First-principles data

compound & space group & functional & magnetic moment [μB per atom] \\
\hline
AgF$_{8}$InZr & #9 & HSE & 0.00 \\
Al$_{2}$As$_{2}$Mg & #194 & r²SCAN & 0.00 \\